DFT results

monoclinic AlAs4In7P4 (Pm, no. 6), neutral In vacancy (site 7 of 7), 32 atoms/cell by DFT-PBEsol (remark: doubtful) -> total spin moment per cell 0.138 μ_B, max. atomic spin moment m_s 0.060 μ_B